First-principles data

[PBE0-D3(BJ)] gas-phase reaction GeHEt3 → GeEt3 + H: Ge-H bond distance to the departing ligand in the reactant complex = 1.543 Å, total WMBO to the leaving ligand = 0.93, relaxed bond force constant k_relaxed for the bond that dissociates = 250 N/m, q_Bader(LG), reactant (LG = leaving group) = -0.39 e, D_e (frozen fragment geometries) = 361 kJ mol⁻¹
[PBE0-D3(BJ)] gas-phase reaction GeH → Ge + H: Ge-H bond distance to the departing ligand in the reactant complex = 1.597 Å, total WMBO to the leaving ligand = 0.99, relaxed bond force constant k_relaxed for the bond that dissociates = 208 N/m, q_Bader(LG), reactant (LG = leaving group) = -0.42 e, D_e (frozen fragment geometries) = 276 kJ mol⁻¹
[PBE0-D3(BJ)] gas-phase reaction GeH3(OiPr) → GeH2(OiPr) + H: Ge-H bond distance to the departing ligand in the reactant complex = 1.533 Å, total WMBO to the leaving ligand = 0.93, relaxed bond force constant k_relaxed for the bond that dissociates = 263 N/m, q_Bader(LG), reactant (LG = leaving group) = -0.35 e, D_e (frozen fragment geometries) = 355 kJ mol⁻¹
[PBE0-D3(BJ)] gas-phase reaction GeH2F2 → GeHF2 + H: Ge-H bond distance to the departing ligand in the reactant complex = 1.518 Å, total WMBO to the leaving ligand = 0.91, relaxed bond force constant k_relaxed for the bond that dissociates = 285 N/m, q_Bader(LG), reactant (LG = leaving group) = -0.31 e, D_e (frozen fragment geometries) = 355 kJ mol⁻¹